| Compound | Symmetry | System | Theory | Remark | Result |
|---|---|---|---|---|---|
| beta-silicon nitride | P6$_3$/m | vacancy-germanium pair (V$_{N}$–Ge$_{Si}$), on the N site with 3 Si neighbours at a mean 1.74 Å, net spin 1 μB at charge -2 and 0 μB at charge -3, in a metastable form at charge -2 | r2SCAN | it has rearranged away from the named sites; such barriers missed their lab check, and real ones can be far lower | classical capture barrier from the configuration-coordinate curves (electron capture at charge -2) 0.05 eV; Marcus capture barrier (electron capture at charge -2) 0.05 eV; Marcus capture barrier (hole capture at charge -3) 1.50 eV |
| monoclinic hafnium oxide | P2$_1$/c | nitrogen on the oxygen site, on the O site with 3 Hf neighbours at a mean 2.08 Å, net spin 1 μB at charge 0 and 0 μB at charge -1, in a metastable form at charge -1 | DD-r²SCAN | one charge is never the lowest (negative U); such barriers missed their lab check, and real ones can be far lower | classical capture barrier from the configuration-coordinate curves (electron capture at charge 0) 1.62 eV; Marcus capture barrier (electron capture at charge 0) 1.45 eV |
| wurtzite gallium nitride | - | germanium on the nitrogen site, net spin 1 μB at charge 0 and 0 μB at charge -1 | DD-r²SCAN | from an extrapolated curve; such barriers missed their lab check, and real ones can be far lower | classical capture barrier from the configuration-coordinate curves (hole capture at charge -1) 1.30 eV |
| 4H-silicon carbide | P6$_3$mc | titanium on the silicon site, on the quasi-cubic site of Si, net spin 0 μB at charge 0 and 1 μB at charge -1 | HISS | such barriers missed their lab check, and real ones can be far lower | classical capture barrier from the configuration-coordinate curves (electron capture at charge 0) 0.02 eV; Marcus capture barrier (electron capture at charge 0) 0.02 eV |
| c-silicon | - | hafnium at an interstitial site, net spin 3 μB at charge +1 and 2 μB at charge 0 | r2SCAN | the spin is unsure; from an extrapolated curve; such barriers missed their lab check, and real ones can be far lower | classical capture barrier from the configuration-coordinate curves (electron capture at charge +1) 0.16 eV |
| InGaZnO4 | P2/m | vacancy of In, with its cations ordered, on the In site with 6 O neighbours at a mean 2.19 Å, net spin 1 μB at charge 0 and 2 μB at charge -1, in a metastable form at charge 0 | HISS | may be a broken-symmetry spin state; one charge is never the lowest (negative U); such barriers missed their lab check, and real ones can be far lower | classical capture barrier from the configuration-coordinate curves (hole capture at charge -1) 0.01 eV; Marcus capture barrier (hole capture at charge -1) 0.01 eV |
| low quartz (silica) | - | arsenic on the oxygen site, net spin 1 μB at charge +2 and 0 μB at charge +1, in a metastable form at charge +2 | HISS | the spin is unsure; one vibration describes it poorly; a lower state was found; such barriers missed their lab check, and real ones can be far lower | classical capture barrier from the configuration-coordinate curves (hole capture at charge +1) 0.00 eV; Marcus capture barrier (hole capture at charge +1) 0.00 eV |
| sapphire (alumina) | - | hydrogen at an interstitial site, net spin 1 μB at charge 0 and 0 μB at charge -1 | HISS | one charge is never the lowest (negative U); from an extrapolated curve; such barriers missed their lab check, and real ones can be far lower | classical capture barrier from the configuration-coordinate curves (hole capture at charge -1) 0.98 eV |
| bixbyite In2O3 | Ia-3 | vacancy of In, on the In site with 6 O neighbours at a mean 2.19 Å, net spin 2 μB at charge +1 and 1 μB at charge 0 | DD-r²SCAN | the same atoms are lower as another defect; such barriers missed their lab check, and real ones can be far lower | classical capture barrier from the configuration-coordinate curves (electron capture at charge +1) 0.19 eV; Marcus capture barrier (electron capture at charge +1) 0.22 eV |
| zinc-blende SiGe | F-43m | Ni on Si's site, an ordered alloy, net spin 2 μB at charge 0 and 1 μB at charge -1 | DD-r²SCAN | the same atoms are lower as another defect; the spin is unsure; the carrier changes its orbital on the way; from an extrapolated curve; such barriers missed their lab check, and real ones can be far lower | classical capture barrier from the configuration-coordinate curves (electron capture at charge 0) 0.26 eV; classical capture barrier from the configuration-coordinate curves (hole capture at charge -1) 0.18 eV |